Calculated properties

r²SCAN gives FeIr6Ga5 [Immm] a Fe 3d PDOS at E_F (states/eV/Fe atom) of 1.06, an Ir 5d PDOS at E_F (states/eV/Ir atom) of 0.46, a Ga 4s PDOS at E_F (states/eV/Ga atom) of 0.035 and a Ga 4p PDOS at E_F (states/eV/Ga atom) of 0.067. r²SCAN gives Al1 Pt3 Si5 [C2/c, monoclinic] a Pt 5d PDOS at E_F (states/eV/Pt atom) of 0.060, an Al 3p PDOS at E_F (states/eV/Al atom) of 0.10 and a Si 3p PDOS at E_F (states/eV/Si atom) of 0.13. r²SCAN gives Sb2 Sc5 Te2 [Cmce, orthorhombic] a Sc 3d PDOS at E_F (states/eV/Sc atom) of 1.27, a Sb 5s PDOS at E_F (states/eV/Sb atom) of 0.008, a Sb 5p PDOS at E_F (states/eV/Sb atom) of 0.10, a Te 5s PDOS at E_F (states/eV/Te atom) of 0.005 and a Te 5p PDOS at E_F (states/eV/Te atom) of 0.053. r²SCAN predicts that YAu3Ga3 [P21/m] has an Y 4d PDOS at E_F (states/eV/Y atom) of 0.64, an Au 5d PDOS at E_F (states/eV/Au atom) of 0.094, a Ga 4s PDOS at E_F (states/eV/Ga atom) of 0.081 and a Ga 4p PDOS at E_F (states/eV/Ga atom) of 0.38. r²SCAN predicts that Ba2 Ga10 Pd1 [I4/mmm, tetragonal] has a Ba 5d PDOS at E_F (states/eV/Ba atom) of 0.35, a Pd 4d PDOS at E_F (states/eV/Pd atom) of 0.12, a Ga 4s PDOS at E_F (states/eV/Ga atom) of 0.044 and a Ga 4p PDOS at E_F (states/eV/Ga atom) of 0.25. r²SCAN gives MgZr2Pd3 [P-3m1] a Zr 4d PDOS at E_F (states/eV/Zr atom) of 1.30 and a Pd 4d PDOS at E_F (states/eV/Pd atom) of 0.26. r²SCAN gives Ga2 Th1 [I41/amd, tetragonal] a Th 6d PDOS at E_F (states/eV/Th atom) of 0.17, a Th 5f PDOS at E_F (states/eV/Th atom) of 0.10, a Ga 4s PDOS at E_F (states/eV/Ga atom) of 0.008 and a Ga 4p PDOS at E_F (states/eV/Ga atom) of 0.048. r²SCAN predicts that YCo6Ga6 [Immm] has an Y 4d PDOS at E_F (states/eV/Y atom) of 0.50, a Co 3d PDOS at E_F (states/eV/Co atom) of 0.67, a Ga 4s PDOS at E_F (states/eV/Ga atom) of 0.029 and a Ga 4p PDOS at E_F (states/eV/Ga atom) of 0.22.